DFT results

Zn2GeSiN4 [P21], temperature: 1000; Boltzmann equation in r2SCAN; isotropic average of the lattice thermal conductivity tensor at 1000 K (Boltzmann transport, r2SCAN meta-GGA): 11.31 W/mK; r2SCAN BTE phonon thermal conductivity κph in the direction of poorest heat conduction at 1000 K: 10.38 W/mK; κL anisotropy (max/min) at 1000 K from the r²SCAN phonon BTE: 1.22; ⟨Γ/ω⟩ (phonon BTE, r2SCAN, 1000 K): 2.66 %; wave-like tunneling fraction of the lattice thermal conductivity at 1000 K from the Boltzmann transport equation with r2SCAN: 3.86 %